Calculated properties

Compound  Case  Method  Remark  Reaction threshold energy from thermochemistry at 0 K [eV]
gas-phase dissociative electron attachment e⁻ + LaCl2(NHtBu) → LaCl(NHtBu)⁻ (rearranged) + Cl  -  B2GP-PLYP-D3(BJ)//ωB97X-D3(BJ)  not checked against measurements  4.42
gas-phase dissociative electron attachment e⁻ + SeH(NHtBu) → SeH⁻ + NHtBu  -  CCSD(T)//ωB97X-D3(BJ)  not checked against measurements  0.13
gas-phase dissociative ionization e⁻ + Rh(Me-amd) → Rh + Me-amd⁺ (rearranged) + 2 e⁻  Me-amd: N,N'-dimethylacetamidinato  CCSD(T)//ωB97X-D3(BJ)  not checked against measurements; a ground state's spin is unsure; spin-contaminated; an atom's spin-orbit lowering may be too small  11.27
gas-phase dissociative electron attachment e⁻ + Y(NH2)(OEt)2 → Y(OEt)2⁻ + NH2  -  B2GP-PLYP-D3(BJ)//ωB97X-D3(BJ)  not checked against measurements  3.21
gas-phase dissociative electron attachment e⁻ + Nb(O)H(OiPr)2 → NbO(OiPr)2 + H⁻  -  B2GP-PLYP-D3(BJ)//ωB97X-D3(BJ)  not checked against measurements  2.63
gas-phase dissociative electron attachment e⁻ + BCl3(thf) → BCl2(thf)⁻ (rearranged) + Cl  thf: tetrahydrofuran  CCSD(T)//ωB97X-D3(BJ)  not checked against measurements  3.63
gas-phase dissociative ionization e⁻ + SbMe2(NEt2) → SbMe2 + NEt2⁺ (rearranged) + 2 e⁻  -  CCSD(T)//ωB97X-D3(BJ)  not checked against measurements  7.38
the gas-phase ion-pair formation e⁻ + InCl3(NCMe) → InCl2(NCMe)⁺ + Cl⁻ + e⁻  NCMe: acetonitrile  CCSD(T)//ωB97X-D3(BJ)  not checked against measurements  7.15
gas-phase dissociative electron attachment e⁻ + TaCl4(Me-amd) → TaCl3(Me-amd)⁻ + Cl  Me-amd: N,N'-dimethylacetamidinato  ωB97M-V//ωB97X-D3(BJ)  not checked against measurements; a ground state's spin is unsure; spin-contaminated  2.67
gas-phase ion-pair formation e⁻ + TiCl3(dmae) → TiCl2(dmae)⁺ + Cl⁻ + e⁻  dmae: 2-dimethylaminoethoxo  ωB97M-V//ωB97X-D3(BJ)  not checked against measurements  6.61
gas-phase ion-pair formation e⁻ + SbCl3(NHMe2) → SbCl2(NHMe2)⁺ + Cl⁻ + e⁻  -  PBE0-D3(BJ)//ωB97X-D3(BJ)  not checked against measurements  6.07
the gas-phase dissociative ionization e⁻ + La(NMe2)3 → La(NMe2)2 + NMe2⁺ (rearranged) + 2 e⁻  -  B2GP-PLYP-D3(BJ)//ωB97X-D3(BJ)  not checked against measurements  9.15
the gas-phase dissociative electron attachment e⁻ + Hdmamp → dmamp + H⁻  parent molecule: 1-dimethylamino-2-methyl-2-propanol, dmamp: 1-dimethylamino-2-methyl-2-propoxyl radical  CCSD(T)//ωB97X-D3(BJ)  not checked against measurements  3.83
gas-phase ion-pair formation e⁻ + GeH3(hmds) → GeH2(hmds)⁺ + H⁻ + e⁻  hmds: bis(trimethylsilyl)amido  PBE0-D3(BJ)//ωB97X-D3(BJ)  not checked against measurements  8.98
gas-phase ion-pair formation e⁻ + V(NtBu)F3 → VF3⁻ + NtBu⁺ (rearranged) + e⁻  -  r2SCAN-D4//ωB97X-D3(BJ)  not checked against measurements  8.57
gas-phase ion-pair formation e⁻ + ScPhCl2 → ScPhCl⁺ + Cl⁻ + e⁻  -  B2GP-PLYP-D3(BJ)//ωB97X-D3(BJ)  not checked against measurements  7.90